DFT results

| Formula | System | Method | Remark | Result |
|---|---|---|---|---|
| Ta at the Σ5 (310)[001] symmetric tilt grain boundary in fcc Cu | areal solute density 1.24 atoms/nm² | RPBE | the same calculation in r2SCAN missed its lab check | E_seg at the most stable site (reference: most stable site in bulk Cu, negative = bound) -0.82 eV |
| Mn diffusion along the coincidence interface of Cu(111) with β-Si3N4(0001) | lattices matched 9:1 by surface cells, in-plane rotation 0°, Si3N4 lattice strained to fit by -0.3% and -0.3% | DFT-PBEsol | the same calculation in r2SCAN missed its lab check; an idealized interface | segregation energy from the Cu lattice interior, most stable bulk site as reference (negative = stable segregation) -0.27 eV |
| O diffusion along the coincidence interface of Cu(111) with Ta-terminated WC-type TaN(0001) | matched at 4:3 surface cells, rotated by 30°, TaN strained by -0.6% and -0.6% | DFT-PBEsol | the same calculation in r2SCAN missed its lab check; an idealized interface | segregation energy from the Cu lattice interior, most stable bulk site as reference (negative = stable segregation) -2.74 eV |